Simulation summary

PbMnWO₆ (P312, #149), spins up-down-up-down | HSE | calculated bandgap energy: 2.1 eV